DFT results

When gaseous Pt(CH3)Cl(CO)2 is calculated with ωB97X-D3(BJ), the magnitude of the dipole moment is 3.94 D.
We ran collision theory for hard spheres 5 Å across on the gas-phase ligand-exchange reaction MoOCl₃ + Al(CH₃)₃ → MoO(CH₃)Cl₂ + Al(CH₃)₂Cl (remark: not checked against measurements; no saddle was found, and the real rate may be far lower) and found that its log10 of an upper limit on the rate constant (cm³ molecule⁻¹ s⁻¹) at 100 °C in the high-pressure limit is -9.5, its log10 of an upper limit on the rate constant (cm³ molecule⁻¹ s⁻¹) at 200 °C in the high-pressure limit is -9.5, its log10 of an upper limit on the rate constant (cm³ molecule⁻¹ s⁻¹) at 300 °C in the high-pressure limit is -9.4 and its log10 of an upper limit on the rate constant (cm³ molecule⁻¹ s⁻¹) at 400 °C in the high-pressure limit is -9.4.
When Ru₂Al₃ in I4/mmm (Os₂Al₃ structure, under uniaxial tensile stress along [001]) is calculated with DFT (r2SCAN), the transverse strain ε⊥ orthogonal to [100] and the load under an applied tensile strain of 1% is -0.3 %, the transverse strain ε⊥ orthogonal to [100] and the load under an applied tensile strain of 2.5% is -0.6 %, the transverse strain ε⊥ orthogonal to [100] and the load under an applied tensile strain of 5% is -1.2 %, the transverse strain ε⊥ orthogonal to [100] and the load under an applied tensile strain of 7.5% is -1.8 %, the transverse strain ε⊥ orthogonal to [100] and the load under an applied tensile strain of 10% is -2.3 % and the transverse strain ε⊥ orthogonal to [100] and the load under an applied tensile strain of 12.5% is -2.8 %.
We ran r2SCAN+rVV10 on 1,2,4-triazole adsorbed on hydroxylated anatase TiO2(001), with 4.7 terminal OH per nm² (coverage 0.78 per nm², intact) (remark: the real surface's reconstruction is left out) and found that its Bader charge on the adsorbate (net, positive for electron loss) is 0.10 e and its adsorption-induced vacuum level shift is -0.37 eV.
When an O atom (bonded to 1 In, 1 Ga and 2 Zn; 3.98 Å from the defect) at an O vacancy holding one H (charge +1; as H on metal; the missing O was bonded to 1 In, 2 Ga and 1 Zn; nearest metals Zn at 2.0 Å, Ga at 2.2 Å, In at 2.3 Å, Zn at 3.3 Å and Ga at 3.4 Å) in amorphous InGaZnO4 is calculated with DFT (r2SCAN) (remark: such values missed their lab check; a learned potential made the glass; includes a lasting rearrangement of the glass; the sign means little, as η is near 1), the ¹⁷O C_Q is 1.21 MHz and the quadrupole asymmetry parameter η is 0.90.
When interstitial N in monoclinic hafnium dioxide (lowest formation energy configuration for each q) is calculated with DD-r2SCAN (remark: not checked against measurements), the minimum principal component of the elastic dipole tensor, charge state +3, Fermi level at the valence band maximum (positive for expansion) is 3.7 eV, the elastic dipole P_mid (intermediate eigenvalue, positive for outward expansion of the crystal), charge +3, EF = VBM is 11.0 eV and the P1 in the +3 charge state for EF = Ev (elastic dipole principal values ordered P1 ≥ P2 ≥ P3, positive for dilatation of the crystal) is 17.9 eV.
When the reaction IrO₂Br₂(g) + e⁻ → IrO₂Br⁻(g) + Br(g) is calculated with CCSD(T)//ωB97X-D3(BJ) (remark: not checked against measurements; some of this molecule's thresholds have a large triples correction), the thermochemical threshold Eth(0 K) is -1.78 eV.
When the O–Ge complex (Oᵢ–Ge_Ga) in monoclinic gallia (lowest formation energy configuration for each q) is calculated with hybrid DFT (HSE06) (remark: its two charges lie on unlike sites or axes; it may have changed its form; not checked against measurements), the thermodynamic transition level ε(+1/-1) relative to the valence band maximum under -2% biaxial strain in the (001) plane is 2.630 eV.
We ran dielectric-dependent range-separated hybrid r2SCAN on substrate-free 1L 2H-MoTe₂ with one Al adatom (remark: the defect holds the carrier little better than the perfect sheet does; such values missed their lab check) and found that its trap level Et − Ev (0/−1) is 1.72 eV, its trap depth Ec − Et (0/−1) is 0.18 eV and its charge-state transition energy E(0/-1) on the absolute vacuum scale is -3.68 eV.
When wurtzite Al0.67Sc0.33N with Mg on 8.33% of the cation sites and Si on 8.33% of the cation sites (stress-free, one quasi-random Al24Sc16Si4Mg4N48 cell) is calculated with r2SCAN+rVV10 (remark: not checked against measurements), the unit-cell dimension a is 3.270 angstrom and the lattice constant c is 4.997 angstrom.
When an ordered monolayer of the thiol C12H23F3S (R-SH → RS* + ½ H2, R = 12,12,12-trifluorododecyl) on bare (111)-oriented copper surface (grafting density 4.55 molecules/nm², 1 per simulation cell) is calculated with optB88-vdW on rev-vdW-DF2 geometries (remark: this kind of calculation missed its lab check; without the metal adatoms that real thiolates bind; such changes were mostly too negative; noisy by about 0.05 eV), the ΔΦ is 0.12 eV.
We ran harmonic transition-state theory on RPBE//rev-vdW-DF2 on the reaction C2H2* → 2 CH* on Rh(111) precovered with 4.0 N per nm² (1.01 nm² cell) (remark: the saddle has no imaginary mode on a rigid slab; DFT didn't follow the whole path) and found that its 200 °C forward rate constant, log10(k/s⁻¹) is 6.2, its 300 °C forward rate constant, log10(k/s⁻¹) is 7.4, its 400 °C forward rate constant, log10(k/s⁻¹) is 8.2 and its log10 of the backward rate constant in site⁻¹ s⁻¹ at 300 °C and unit coverages is 5.9.